First-principles data

According to r²SCAN, the (01-13) surface of SrAlGeF (P3m1) (remark: may be polar) has a surface energy of 0.8 J/m2.
At the r²SCAN level, the (100) surface of SrNbO3 (Pnma) shows a surface energy of 1.5 J/m2.
According to r2SCAN+rVV10, CuBiP₂Se₆ (10-13) (P-31c) (remark: perhaps lowered by a distortion) has a surface energy of 0.3 J/m2.
According to GGA-PBEsol, CuSmSb₂ (101) (P4/nmm) has a surface energy of 0.9 J/m2.